L21 Co2FeSi, As atom occupying a Fe lattice site, sublattice concentration 1/8 / HSE06 / density of states within about 0.4 eV of the Fermi level: 0.114 states/eV per atom / spin polarisation near the Fermi level: 99.77 % / net spin moment of the cell: 45 μB / largest spin moment on one atom: 3.333 μB
TiWRh3Co3 (P-4m2) / r2SCAN / density of states within about 0.4 eV of the Fermi level: 0.727 states/eV per atom
LuPO4 (I41/a), (001) surface, 5.5 Å film / HLE16 / electron affinity: 2.97 eV
Zr3Au3Cu2 (P-62m, No. 189), Hf atom occupying a Zr lattice site, sublattice concentration 1/9 / PBEsol / substitution energy: 0.07 eV
Zr2Al3 (P4/m), (110) surface, 9.4 Å film / r2SCAN+D3(BJ) / density of states within about 0.2 eV of the Fermi level: 0.696 states/eV per atom
Ca3Mg2Al(110) surface (P4/mmm, No. 123), 10.8 Å thick layer / r2SCAN / surface energy: 0.69 J/m2
ordered Hf0.25Zr0.75S2 (R-3m, No. 166), two-dimensional crystal, 2L / rVV10 / ionization energy: 6.50 eV
Fe6BSi2 (P31m, No. 157), neutral B-on-Si antisite defect, periodic cell with 27 atoms / r2SCAN / density of states within about 0.4 eV of the Fermi level: 0.438 states/eV per atom / spin polarisation near the Fermi level: -54.54 % / net spin moment of the cell: 40.73 μB / largest spin moment on one atom: 2.595 μB
Co3PdN (Pm-3m, No. 221), Ni atom occupying a Pd lattice site, sublattice concentration 1/8 / PBEsol+DMFT / largest lasting moment of a d shell in the paramagnet: 1.073 μB / largest instantaneous moment of a d shell: 1.690 μB
In6NAs5 (P3m1) / LDA / calculated gap between filled and empty levels: 0.000 eV
ScMn2Al5(100) surface (I4/mmm, No. 139), 5.9 Å thick layer / r2SCAN / net moment: 0.87 μB/atom
Na4TcO5 (I4, No. 79) / HSE06 (remark: doubtful: the cells may be in different spin or electronic states, so their differences needn't come from the stated change) / density of states within about 0.4 eV of the Fermi level: 0.280 states/eV per atom
SrGaBi(110) surface (Pnma, No. 62), 8.4 Å thick layer / rev-vdW-DF2 (remark: doubtful: it includes the strain energy of another functional's geometry) / surface energy: 0.57 J/m2
Hf5C4N(110) surface (I4/m, No. 87), 10.3 Å thick layer / HSE03 / calculated band gap: 0.00 eV
Au8Sb (I4/mmm, No. 139) / r2SCAN+SOC / density of states within about 0.2 eV of the Fermi level: 0.308 states/eV per atom
Ti7C3N4 (R-3m, No. 166) / PBEsol / density of states within about 0.4 eV of the Fermi level: 0.321 states/eV per atom
Nb2RhAl3 (P63/mmc), (10-10) surface, 4.5 Å film / PBEsol / calculated band gap: 0.00 eV
In3GaSe2S2 (P3m1, No. 156), Zn atom occupying an In lattice site (site 4 of 6), sublattice concentration 1/18 / r2SCAN+D3(BJ)-ATM (remark: doubtful: the moment doesn't fit the electron count, so bands are partly filled on this k-mesh) / net spin moment of the cell: 0.556 μB / largest spin moment on one atom: 0.051 μB
Mg2Zn2S3Te (P3m1, No. 156), neutral Zn interstitial, periodic cell with 32 atoms / r2SCAN (remark: doubtful) / net spin moment of the cell: 0.115 μB / largest spin moment on one atom: 0.028 μB
Ba8RhPtAg2 (P2/m) / vdW-DF-C09 / density of states within about 0.4 eV of the Fermi level: 0.524 states/eV per atom
Fr2ZnTe2 (C2/c, No. 15), I atom occupying a Te lattice site, sublattice concentration 1/12 / N12 (remark: doubtful) / substitution energy: 0.51 eV
InGa4NAs4 (Cm, No. 8), neutral Ga-on-As antisite defect (site 2 of 4), 30-atom supercell, referenced to the pure elements / PBEsol / defect formation energy: 1.30 eV
TiPd2Zn (I4/mmm, No. 139), Cd atom occupying a Zn lattice site, doped with 11.1% cadmium / r2SCAN (remark: doubtful: the average over energy may be far from the value at the Fermi level itself, and can even change the other way) / density of states within about 0.4 eV of the Fermi level: 0.732 states/eV per atom
L10 VIr, W atom occupying a vanadium lattice site, sublattice concentration 1/16 / r2SCAN+SOC / substitution energy: 0.63 eV
MgRh6SiAs3 (P-6m2), neutral Si-on-As antisite, 33-atom cell, from the pure elements / AM05 (remark: doubtful: it includes the strain energy of another functional's geometry) / defect formation energy: -0.83 eV
Ti2Fe3Pt4(001) surface (C2/m, No. 12), 23.0 Å thick layer / HSE06 / density of states within about 0.2 eV of the Fermi level: 0.363 states/eV per atom / spin polarisation near the Fermi level: -0.61 % / largest spin moment on one atom: 3.515 μB
orthorhombic SiS2 (Ibam), Rh substituting for Si, 25% Rh / DD-PBE0 (remark: doubtful) / calculated widest gap near the Fermi level: 1.957 eV
Cu7GaAl4 (P-1, No. 2), neutral Cu vacancy (next to 5 Al, 6 Cu and 1 Ga), periodic cell with 24 atoms / r2SCAN / density of states within about 0.4 eV of the Fermi level: 0.223 states/eV per atom
Ca2ScO3 (Immm) / MACE-MPA-0 (machine-learned potential) / lowest optical phonon at the zone centre (negative if imaginary): 123.2 cm⁻¹
CaCuO2(001) surface (Cmcm, No. 63), 3.8 Å thick layer / HSE06 / calculated smallest direct gap: 1.540 eV
MgZrPdZn (F-43m, No. 216), neutral Zr-on-Mg antisite defect, 32-atom supercell, referenced to the pure elements / OFR2 (remark: doubtful: it includes the strain energy of another functional's geometry) / defect formation energy: 0.49 eV
Nb4Co3Ni5 (Amm2, No. 38) / r2SCAN / net moment: 0.32 μB/atom